First-principles data

cristobalite-like GeSe2 (No. 122), Pt interstitial defect (Pt_i) / HSE06 hybrid DFT / distance between Pt and its nearest neighbor Se in the +2 charge state: 2.44 Å / distance between Pt and its nearest neighbor Se in the +1 charge state: 2.47 Å / distance between Pt and its nearest neighbor Se in the 0 charge state: 2.38 Å / distance between Pt and its nearest neighbor Ge in the -2 charge state: 2.40 Å
Zn3MgSe4 (No. 215), Pt interstitial defect (Pt_i), an ordered alloy / r2SCAN meta-GGA / distance between Pt and its nearest neighbor Se in the +1 charge state: 2.36 Å / distance between Pt and its nearest neighbor Zn in the 0 charge state: 2.35 Å